Computed values

Task: estimate the DD-PBE0 on HSE06 geometries result for a defect pair of a substitutional La impurity at the Hf site and an interstitial H atom ($\mathrm{La_{Hf}}$–$\mathrm{H_{i}}$) in polar orthorhombic hafnium(IV) oxide [Pca2$_{1}$, orthorhombic] (charge +1, spin 1/2, about C1 symmetry, nucleus: Hf with 7 O at 2.02 to 2.24 Å, 2.11 Å from the atom with the most spin) (remark: a lower, rearranged state exists; the electron may be partly the host's own).
Answer: net spin on the atom (in its Voronoi cell) -0.011 electrons